GFN1-xTB (tight binding) run on ordered Pb2Bi2Se2.5Te2.5 (Pm, No. 6), +1.6% (001) biaxial strain finished: strain-induced change in total energy = 2.889 meV atom⁻¹, mean in-plane stress σ∥ (positive = tensile) = 1.021 GPa
DFT (LDA) run on ordered Cs2Cd0.5Zn0.5Sn (C2/m, No. 12) (remark: doubtful: the gap is so narrow that the bands may be inverted) finished: mh* (harmonic average over directions) = 0.397 mₑ
HISS run on Co5In2Ni (R3m, No. 160), -1% (10-10) biaxial strain (remark: doubtful: the cells may be in different spin or electronic states, so their differences needn't come from the stated change) finished: DOS near EF (about ±0.2 eV) = 0.162 states/eV per atom, spin polarization near the Fermi level = 17.18 %, highest spin moment of any atom = 2.395 μ_B
r2SCAN+D3(BJ) run on ordered NbMo0.5W0.5Se4 (Pm, No. 6), +1% (001) biaxial strain finished: cell volume per atom = 21.4 Å³/atom
DFT-r2SCAN run on Y3PdZn2 (P4/mmm) finished: lattice parameter a = 3.547 Å, cell length c = 10.58 Å, theoretical density = 6.286 g cm⁻³, mean nearest-neighbour distance = 3.050 Å
DFT-r2SCAN run on Pb4SnS3Se2 (I4/mmm, No. 139), pressurized to 1 GPa finished: calculated VBM–CBM gap = 0.30 eV
DFT-HSE06 run on Sc2OsPd (P4/mmm) finished: lowest optical phonon frequency at Γ (imaginary shown as negative) = 121.7 cm⁻¹
rev-vdW-DF2 run on BrI (F-43m, No. 216) (remark: doubtful) finished: lattice parameter a = 7.346 Å
SevenNet-0 (machine-learned potential) run on ScAuIn (P-62m, No. 189) finished: cell volume per atom = 21.1 Å³/atom
PET-MAD-S 1.6 (machine-learned potential) run on LaYO3 (lanthanum yttriate) (R-3, No. 148), +1.5% (11-20) biaxial strain finished: strain-induced change in total energy = 3.757 meV atom⁻¹, mean in-plane stress σ∥ (positive = tensile) = 2.460 GPa
PET-OMAD-S (machine-learned potential) run on HfRhSn (Pnma, No. 62) finished: lowest optical phonon frequency at Γ (imaginary shown as negative) = 61.67 cm⁻¹
PET-OMAD-S (machine-learned potential) run on Zr2RuPt3Si4 (P-4m2, No. 115), pressurized to 20 GPa finished: cell volume per atom = 14.4 Å³/atom